Computed values

When Al on Si's site in Si2N2O (space group Cmc21) (charge +1, spin 1, about C1 symmetry, nucleus: N with 2 Si at 1.69 to 1.71 Å and 1 Al at 1.79 Å, 2.9 Å from the atom with the most spin) is calculated with HSE06, the ¹⁴N principal hyperfine coupling constant (smallest in magnitude) is 1.49 MHz, the principal component of A(¹⁴N) with the second-largest magnitude is 1.75 MHz, the A(¹⁴N) principal value (largest in magnitude) is 7.19 MHz and the core contribution to A_iso(¹⁴N) is -1.93 MHz.

We ran HSE06 on an oxygen dopant on a nitrogen site in β-Si3N4 (charge -2, spin 1/2, on the N site with 3 Si at a mean 1.74 Å, about C1 symmetry, nucleus: N with 3 Si at 1.71 to 1.82 Å, 4.45 Å from the atom with the most spin) (remark: this charge is never the stable one) and found that its ¹⁴N principal hyperfine coupling constant (smallest in magnitude) is 23.2 MHz, its principal component of A(¹⁴N) with the second-largest magnitude is 23.5 MHz, its A(¹⁴N) principal value (largest in magnitude) is 29.6 MHz and its core contribution to A_iso(¹⁴N) is -1.54 MHz.

When Li on Ga's site in wurtzite GaN (space group P63mc) (charge 0, spin 1, about Cs symmetry, nucleus: N with 3 Ga at 1.89 to 1.91 Å and 1 Li at 1.91 Å, 3.4 Å from the atom with the most spin, mean of 2 alike) is calculated with HSE06, the ¹⁴N principal hyperfine coupling constant (smallest in magnitude) is 0.78 MHz, the principal component of A(¹⁴N) with the second-largest magnitude is 1.42 MHz, the A(¹⁴N) principal value (largest in magnitude) is 5.01 MHz and the core contribution to A_iso(¹⁴N) is -1.54 MHz.

We ran HSE06 on an arsenic dopant on a nitrogen site in 2H-AlN (charge +2, spin 1, about Cs symmetry, nucleus: N with 4 Al at 1.84 to 1.90 Å, 3.28 Å from the atom with the most spin, mean of 2 alike) and found that its ¹⁴N principal hyperfine coupling constant (smallest in magnitude) is 0.77 MHz, its principal component of A(¹⁴N) with the second-largest magnitude is 0.83 MHz, its A(¹⁴N) principal value (largest in magnitude) is 5.26 MHz and its core contribution to A_iso(¹⁴N) is -1.39 MHz.